## RbAgThCl6 (P-31c)
r2SCAN+rVV10 results
Th–Cl nearest-neighbor distance: 2.70 angstrom
Ag–Cl nearest-neighbor distance: 2.75 angstrom
Rb–Cl nearest-neighbor distance: 3.23 angstrom

## Sc5CuAg4 (P4/mmm)
r²SCAN results
Sc–Cu nearest-neighbor distance: 2.84 angstrom
Sc–Ag nearest-neighbor distance: 2.95 angstrom

## K2PaOsO6 (Fm-3m)
r²SCAN results
Os–O nearest-neighbor distance: 1.96 angstrom
Pa–O nearest-neighbor distance: 2.17 angstrom
K–O nearest-neighbor distance: 2.92 angstrom

## Gd2Fe17C3 (R-3m)
r²SCAN results
Fe–C nearest-neighbor distance: 1.89 angstrom
nearest-neighbour spacing d(Fe–Fe): 2.40 angstrom
Gd–C nearest-neighbor distance: 2.52 angstrom

## CaYMg30O32 (P4/mmm)
r²SCAN results
Mg–O nearest-neighbor distance: 2.03 angstrom
Y–O nearest-neighbor distance: 2.20 angstrom
Ca–O nearest-neighbor distance: 2.24 angstrom

## PbCd2Cl6 (P-31m)
r2SCAN+rVV10 results
Cd–Cl nearest-neighbor distance: 2.62 angstrom
Pb–Cl nearest-neighbor distance: 2.89 angstrom

## Ca4MgS5 (Immm)
r²SCAN results
Mg–S nearest-neighbor distance: 2.68 angstrom
Ca–S nearest-neighbor distance: 2.77 angstrom

## Tl2MnV2Se6 (C2/m)
r2SCAN+rVV10 results
V–Se nearest-neighbor distance: 2.49 angstrom
Mn–Se nearest-neighbor distance: 2.51 angstrom
Tl–Se nearest-neighbor distance: 3.16 angstrom

## Ag5SiS4 (Pmmn)
r²SCAN results
Si–S nearest-neighbor distance: 2.13 angstrom
Ag–S nearest-neighbor distance: 2.54 angstrom

## Zr3PdZn3 (Imm2)
r²SCAN results
nearest-neighbour spacing d(Zn–Zn): 2.51 angstrom
Pd–Zn nearest-neighbor distance: 2.53 angstrom
Zr–Zn nearest-neighbor distance: 2.85 angstrom
Zr–Pd nearest-neighbor distance: 2.92 angstrom

## AmSF (P4/nmm)
r²SCAN results
Am–F nearest-neighbor distance: 2.52 angstrom
Am–S nearest-neighbor distance: 2.89 angstrom

## RaAs (P-62m)
r2SCAN+rVV10 results
nearest-neighbour spacing d(As–As): 2.48 angstrom
Ra–As nearest-neighbor distance: 3.38 angstrom

## LaY4Te5 (Immm)
r2SCAN+rVV10 results
Y–Te nearest-neighbor distance: 3.05 angstrom
La–Te nearest-neighbor distance: 3.11 angstrom

## AuInCl4 (I-4)
r2SCAN+rVV10 results
In–Cl nearest-neighbor distance: 2.39 angstrom
Au–Cl nearest-neighbor distance: 2.55 angstrom

## Ca2RuSnN (P4/mmm)
r²SCAN results
Ru–N nearest-neighbor distance: 1.92 angstrom
Ca–N nearest-neighbor distance: 2.53 angstrom
Ca–Sn nearest-neighbor distance: 3.18 angstrom

## Rh5Ir4Cu (P4/mmm)
r²SCAN results
Rh–Cu nearest-neighbor distance: 2.63 angstrom
Rh–Ir nearest-neighbor distance: 2.66 angstrom
nearest-neighbour spacing d(Rh–Rh): 2.70 angstrom